compound	symmetry	functional	product of resistivity and electron mean free path along the least favourable axis [×10⁻¹⁶ Ω m²]
Pt2Cu3Zn8	C2/m	r²SCAN	15.3